We ran SevenNet-0 (machine-learned potential) on TlInBi2O8 (space group C2/m) (remark: doubtful: the cell and its end members may not have kept one structure) and found that its ΔH_mix relative to InBiO4 (Cmcm) and TlBiO4 (Cmcm) is 90.88 meV/atom.